DFT results

rev-vdW-DF2 predicts that Al(N(CH3)2)2F adsorbed on Al-terminated D023-ZrAl3(110) (remark: this method missed its lab check on binding energies) has a harmonic-oscillator adsorption free energy at 10 Pa, 200 °C of -1.52 eV, a harmonic-oscillator adsorption free energy at 10 Pa, 300 °C of -1.20 eV and a harmonic-oscillator adsorption free energy at 10 Pa, 400 °C of -0.89 eV.

LDA predicts that a (001) superlattice of anatase TiO2 and GeO2 (5 and 1 cation planes in turn, stress-free, space group I-4m2, the ideal anatase cell's axes a ≤ b) (remark: not checked against measurements) has a lattice parameter along the a axis of 3.714 Å, a b-axis lattice constant of 3.714 Å, a cell parameter along the c axis of 9.547 Å and a volume per formula unit of 32.92 Å^3.

optB88-vdW//rev-vdW-DF2 predicts that the reaction Ti(N(CH3)2)Cl2* → TiCl2* + N(CH3)2* on Si-terminated C49-TiSi2(021) (axes a < c < b) (remark: the same calculation in rev-vdW-DF2 missed its lab check) has a forward activation barrier from the adsorbed reactant of 0.23 eV.

RPBE ΔSCF on r²SCAN+rVV10 geometries gives an O atom (bonded to H and P; one of 2 alike) of intact adsorbed BuPO3H2 on bare Mo(110) surface (areal coverage of 0.65 per square nanometer) (remark: its lab check passed, but had no case like this) an O 1s core-level binding energy (CLBE, Fermi-level reference, aligned to one measured peak) of 533.17 eV.